As for Si in plane 2 (site 3, with 1 Ti, 2 Ge and 2 Si as neighbours) at a contact of amorphous Ti0.62(Si,Ge)0.38 on Si0.5Ge0.5, sample 2 by HSE06 + SOC -> dopant segregation energy referenced to the bulk -0.99 eV, change in electron barrier height (ΔΦ_B,n) -0.100 eV
tin impurity occupying silicon site 1 in plane 3, surrounded by 4 Si, at an amorphous Ti0.50Si0.50 contact on silicon (sample 17) by r2SCAN (VASP, unrelaxed, k points: 4, spin orbit: False) -> dopant segregation energy referenced to the bulk 0.24 eV, change in electron barrier height (ΔΦ_B,n) -0.01 eV
As-on-Si substitution with 1 Ni, 2 Ge and 2 Si neighbours at the a-Ni0.50(Si,Ge)0.50-on-Si0.5Ge0.5 contact (layer 2, site 4, sample 4) by r2SCAN (our DFT code, on VASP's structure) -> dopant segregation energy referenced to the bulk -0.99 eV, change in electron barrier height (ΔΦ_B,n) -0.173 eV
P-on-Si substitution with 1 Ti, 1 Ge and 2 Si neighbours at the a-Ti0.50(Si,Ge)0.50-on-Si0.5Ge0.5 contact (layer 1, site 1, sample 3) by r2SCAN (VASP, unrelaxed, cutoff ev: 500, datasets: semicore) -> dopant segregation energy referenced to the bulk -1.07 eV, change in electron barrier height (ΔΦ_B,n) -0.153 eV
P_Si in the film at the a-Ti0.50Si0.50/Si interface (sample 6, site 13, neighbors: 6 Ti, 2 Si) by HSE06 + SOC -> dopant segregation energy referenced to the bulk -0.98 eV, change in electron barrier height (ΔΦ_B,n) -0.022 eV
substitutional S on Si site 2 (2 Ti and 3 Si neighbors) in layer 2 of the a-Ti0.50Si0.50/Si interface (sample 14) by HSE06 + SOC -> dopant segregation energy referenced to the bulk -2.53 eV, change in electron barrier height (ΔΦ_B,n) 0.440 eV
tin impurity occupying silicon site 1 in plane 2, surrounded by 4 Si, at an amorphous Mo0.33Si0.67 contact on silicon (sample 3) by HSE06 + SOC -> dopant segregation energy referenced to the bulk -0.23 eV, change in electron barrier height (ΔΦ_B,n) -0.047 eV
Al for Si in plane 2 (site 2, with 1 Ti and 4 Si as neighbours) at a contact of amorphous Ti0.50Si0.50 on Si, sample 7 by HSE06 + SOC -> dopant segregation energy referenced to the bulk -1.06 eV, change in electron barrier height (ΔΦ_B,n) 0.241 eV
Sb for Si in plane 5 (site 8, with 4 Si as neighbours) at a contact of amorphous Ti0.50Si0.50 on Si, wide sample 1 by r2SCAN (our DFT code, on VASP's structure, k points: 3, spin orbit: False) -> dopant segregation energy referenced to the bulk -0.27 eV, change in electron barrier height (ΔΦ_B,n) -0.361 eV
B for Si in plane 2 (site 2, with 1 Ti, 1 Ge and 3 Si as neighbours) at a contact of amorphous Ti0.50(Si,Ge)0.50 on Si0.5Ge0.5, sample 4 by HSE06 + SOC -> dopant segregation energy referenced to the bulk -0.93 eV, change in electron barrier height (ΔΦ_B,n) 0.096 eV
gallium impurity occupying silicon site 4 in plane 3, surrounded by 4 Si, at an amorphous Ti0.33Si0.67 contact on silicon (sample 2) by HSE06 + SOC -> dopant segregation energy referenced to the bulk -0.86 eV, change in electron barrier height (ΔΦ_B,n) 0.533 eV
amorphous Ti0.62(Si,Ge)0.38 contact on Si0.5Ge0.5 (sample 4) with S next to 4 Ti, 2 Ge and 1 Si atoms at void site 1 of the film by r2SCAN (our DFT code, on VASP's structure) -> dopant segregation energy referenced to the bulk -2.54 eV, change in electron barrier height (ΔΦ_B,n) 0.043 eV